First-principles data

Compound  Space group  Case  Method  Result
alpha-quartz SiO2  P3121  -1% biaxial strain in the (0001) plane  DFT-PBE  strain energy 1.004 meV atom⁻¹; average in-plane stress (tensile positive) -0.793 GPa
LiZnP  F4̄3m  +1% uniaxial strain along [001], other dimensions held  DFT-PBEsol  strain energy 0.283 meV atom⁻¹
BaNi₂As₂  C2/m  +1.6% biaxial strain in the (001) plane  PET-OMat-S (machine-learned potential)  strain energy 2.999 meV atom⁻¹; average in-plane stress (tensile positive) 1.528 GPa
A-type Y₂O₃  P3̄m1  +3% shear strain between [11-20] and [0001]  SevenNet-l3i5 (machine-learned potential)  strain energy 2.817 meV atom⁻¹; shearing stress (τ) 2.160 GPa
Sr₂HfTiO₆  Amm2  +1% biaxial strain in the (001) plane  SevenNet-0 (machine-learned potential)  strain energy 2.446 meV atom⁻¹; average in-plane stress (tensile positive) 2.871 GPa
β′-AgZn  -  +1% biaxial strain in the (001) plane  PET-OMAD-S (machine-learned potential)  strain energy 0.291 meV atom⁻¹; average in-plane stress (tensile positive) 0.326 GPa
CaCoNiP₂  I4̄m2  +3.6% uniaxial strain along [001], other dimensions held  CHGNet 0.3.0 (machine-learned potential)  strain energy 5.298 meV atom⁻¹; uniaxial tensile stress (negative in compression) 2.635 GPa
CoPt₂Ni  Pmmm  +1.5% biaxial strain in the (100) plane  EAM (force field)  strain energy 5.073 meV atom⁻¹; average in-plane stress (tensile positive) 4.262 GPa
MgAl₃  Cmmm  -1.5% biaxial strain in the (001) plane  MACE-MPA-0 (machine-learned potential)  strain energy 2.856 meV atom⁻¹; average in-plane stress (tensile positive) -1.704 GPa
monoclinic LaTaO4  P21/c  -1.5% uniaxial strain along [100]  DFT-PBEsol  strain energy 1.643 meV atom⁻¹; uniaxial tensile stress (negative in compression) -2.409 GPa
RuNiAl₂  P4/mmm  +3% biaxial strain in the (001) plane  PET-OMat-S (machine-learned potential)  strain energy 21.68 meV atom⁻¹; average in-plane stress (tensile positive) 8.827 GPa
RbLuSe₂  R3̄m  +3% uniaxial strain along [0001], other dimensions held  DFT-PBE  strain energy 5.413 meV atom⁻¹; uniaxial tensile stress (negative in compression) 1.921 GPa
Al₂NP  P3m1  +1.2% biaxial strain in the (10-10) plane  SCAN  strain energy 3.357 meV atom⁻¹; average in-plane stress (tensile positive) 3.068 GPa
WO3  Pm-3m  -3% uniaxial strain along [001]  vdW-DF-cx  strain energy 28.47 meV atom⁻¹; uniaxial tensile stress (negative in compression) -22.81 GPa
Co3Fe  C2/m  -2.4% biaxial strain in the (001) plane  MEAM (force field)  strain energy 11.30 meV atom⁻¹; average in-plane stress (tensile positive) -7.102 GPa
GeSi₂  Cm  -1% uniaxial strain along [100]  DFT-PBEsol  strain energy 0.936 meV atom⁻¹; uniaxial tensile stress (negative in compression) -1.413 GPa
Na2H2OTe  Pm  -3% uniaxial strain along [010]  DFT-PBEsol  strain energy 2.121 meV atom⁻¹; uniaxial tensile stress (negative in compression) -1.237 GPa
Ga₃AlN₄  P3m1  -1% uniaxial strain along [0001]  DFT-PBEsol  strain energy 1.283 meV atom⁻¹; uniaxial tensile stress (negative in compression) -3.253 GPa
NaSr₂SiI  P4mm  +1% uniaxial strain along [001]  DFT-PBEsol  strain energy 0.237 meV atom⁻¹; uniaxial tensile stress (negative in compression) 0.244 GPa
SnSi₇  R3m  +1% biaxial strain in the (0001) plane  DFT-PBE  strain energy 2.249 meV atom⁻¹; average in-plane stress (tensile positive) 1.688 GPa
Cd₅S₄Se  Imm2  -1.2% uniaxial strain along [001]  Stillinger-Weber (force field)  strain energy 0.999 meV atom⁻¹; uniaxial tensile stress (negative in compression) -1.025 GPa
Ga₃As₂Sb  Cm  -1.6% uniaxial strain along [001]  DFT-PBE  strain energy 1.935 meV atom⁻¹; uniaxial tensile stress (negative in compression) -1.425 GPa
Cd₄S₃Te  Amm2  +2% biaxial strain in the (010) plane  DFT-PBE  strain energy 4.784 meV atom⁻¹; average in-plane stress (tensile positive) 1.493 GPa
HfV₂H₄  I4₁/a  -1% biaxial strain in the (100) plane  MACE-MPA-0 (machine-learned potential)  strain energy 1.368 meV atom⁻¹; average in-plane stress (tensile positive) -2.712 GPa